DFT results

CsBr2Cl4 (space group I-42d) / r2SCAN+rVV10 / minimum bromine–chlorine bond distance d_min: 2.36 Å / minimum cesium–chlorine bond distance d_min: 3.47 Å
UAgTl2Br8 (space group P2/m) / r2SCAN+U / minimum silver–bromine bond distance d_min: 2.51 Å / minimum uranium–bromine bond distance d_min: 2.70 Å / minimum thallium–bromine bond distance d_min: 3.13 Å
Gd2RaSi3O10 (space group P2_1/m) / r2SCAN / minimum silicon–oxygen bond distance d_min: 1.61 Å / minimum gadolinium–oxygen bond distance d_min: 2.24 Å / minimum radium–oxygen bond distance d_min: 2.79 Å
NpNaCs2F6 (space group Fm-3m) / r2SCAN+U / minimum sodium–fluorine bond distance d_min: 2.31 Å / minimum neptunium–fluorine bond distance d_min: 2.31 Å / minimum cesium–fluorine bond distance d_min: 3.26 Å
PuCsF3 (space group C2/m) / r2SCAN / minimum plutonium–fluorine bond distance d_min: 2.32 Å / minimum cesium–fluorine bond distance d_min: 2.94 Å
PuIBrCl (space group Imm2) / r2SCAN+rVV10 / minimum plutonium–chlorine bond distance d_min: 2.73 Å / minimum plutonium–bromine bond distance d_min: 2.87 Å / minimum plutonium–iodine bond distance d_min: 3.10 Å
Au6AgCa3Ge4 (space group Imm2) / r2SCAN / minimum gold–germanium bond distance d_min: 2.54 Å / distance between nearest germanium atoms: 2.60 Å / distance between nearest gold atoms: 2.80 Å / minimum silver–germanium bond distance d_min: 2.82 Å / minimum calcium–gold bond distance d_min: 3.07 Å / minimum calcium–germanium bond distance d_min: 3.12 Å
La5Ga2Te2 (space group Cmce) / r2SCAN+rVV10 / distance between nearest gallium atoms: 2.75 Å / minimum lanthanum–gallium bond distance d_min: 3.20 Å / minimum lanthanum–tellurium bond distance d_min: 3.31 Å
Cu11P3 (space group Amm2) / r2SCAN / distance between nearest copper atoms: 2.46 Å / minimum copper–phosphorus bond distance d_min: 2.46 Å
Zr2RhCu (space group Amm2) / r2SCAN / minimum rhodium–copper bond distance d_min: 2.72 Å / minimum zirconium–rhodium bond distance d_min: 2.74 Å / minimum zirconium–copper bond distance d_min: 2.75 Å
GdHoAg2O4 (space group P-3m1) / r2SCAN / minimum silver–oxygen bond distance d_min: 2.06 Å / minimum holmium–oxygen bond distance d_min: 2.28 Å / minimum gadolinium–oxygen bond distance d_min: 2.30 Å
ZnNi2Sc4 (space group R-3m) / r2SCAN / minimum scandium–nickel bond distance d_min: 2.68 Å / minimum scandium–zinc bond distance d_min: 2.81 Å
C11H13Cl2N3OPt (space group P-1) / r2SCAN+rVV10 / minimum platinum–chlorine bond distance d_min: 2.30 Å
KSn(CO3)(PO4) (space group P21) / r2SCAN / minimum carbon–oxygen bond distance d_min: 1.23 Å / minimum phosphorus–oxygen bond distance d_min: 1.53 Å / minimum tin–oxygen bond distance d_min: 2.01 Å / minimum potassium–oxygen bond distance d_min: 2.76 Å
HfInBa2O6 (space group Fm-3m) / r2SCAN / minimum hafnium–oxygen bond distance d_min: 2.07 Å / minimum indium–oxygen bond distance d_min: 2.15 Å / minimum barium–oxygen bond distance d_min: 2.98 Å
Zn4IrNi7 (space group P-1) / r2SCAN / distance between nearest nickel atoms: 2.48 Å / minimum nickel–zinc bond distance d_min: 2.49 Å / minimum nickel–iridium bond distance d_min: 2.52 Å
C3H6K2N10O4 (space group P-1) / r2SCAN+rVV10 / minimum oxygen–hydrogen bond distance d_min: 0.97 Å / distance between nearest nitrogen atoms: 1.13 Å / minimum oxygen–nitrogen bond distance d_min: 1.31 Å / minimum carbon–nitrogen bond distance d_min: 1.33 Å / minimum potassium–oxygen bond distance d_min: 2.69 Å
RuZnSr2O6 (space group I4/m) / r2SCAN / minimum ruthenium–oxygen bond distance d_min: 1.91 Å / minimum zinc–oxygen bond distance d_min: 2.05 Å / minimum strontium–oxygen bond distance d_min: 2.59 Å
AlAu11Ba (space group C2/m) / r2SCAN / minimum gold–aluminum bond distance d_min: 2.56 Å / distance between nearest gold atoms: 2.75 Å / minimum barium–gold bond distance d_min: 3.39 Å
Zn3HfSc2 (space group P4/mmm) / r2SCAN / minimum hafnium–zinc bond distance d_min: 2.85 Å / minimum scandium–zinc bond distance d_min: 2.88 Å
PtMn2N (space group Pmmn) / r2SCAN / minimum manganese–nitrogen bond distance d_min: 2.01 Å / minimum manganese–platinum bond distance d_min: 2.70 Å
Al4Ag3MgBa2 (space group P-4m2) / r2SCAN / minimum silver–aluminum bond distance d_min: 2.70 Å / minimum magnesium–aluminum bond distance d_min: 2.80 Å / minimum barium–aluminum bond distance d_min: 3.54 Å
Ba2NF (space group R3m) / r2SCAN / minimum barium–nitrogen bond distance d_min: 2.73 Å / minimum barium–fluorine bond distance d_min: 2.93 Å
Zn9Ag4Mg11 (space group Cmmm) / r2SCAN / minimum silver–zinc bond distance d_min: 2.64 Å / minimum magnesium–silver bond distance d_min: 2.80 Å / minimum magnesium–zinc bond distance d_min: 2.81 Å